DFT results

Crystal, System, Functional, Remark, Free-surface segregation energy from a substitutional site in bulk W (negative if bound) (solute at its most stable site on either fracture surface) [eV]
bcc W Σ5 (310)[001] symmetrical tilt grain boundary with S impurity, one solute per 0.79 nm² of boundary area, r²SCAN, not checked against measurements, -6.22